Hf1 Mo1 S6 Ti1 in No. 146 by rVV10 => net magnetization 0.20 Bohr magnetons per atom
Ir1 Mn1 Ru1 Ti1 in No. 216 by HSE03 => net magnetization 1.05 Bohr magnetons per atom
As1 C2 Cu1 Mn4 in No. 187 by BEEF-vdW => net magnetization 1.05 Bohr magnetons per atom
B2 CoSi, ferromagnetic (111) planes stacked antiferromagnetically by r²SCAN => net magnetization 0.00 Bohr magnetons per atom